Computed values

When RuZrLiAs (space group F4̄3m) is calculated with HSE06, the calculated band gap is 1.46 eV.

We ran GW (G0W0 from HSE06) on rhombohedral perovskite AlLaO₃ (+0.75% shear strain between [1-100] and [11-20]) (remark: doubtful: the cell may not be fully relaxed) and found that its calculated smallest direct gap is 5.593 eV. When unstrained AlLaO3 (perovskite, R-3c) is measured, the band gap is 5.6 eV.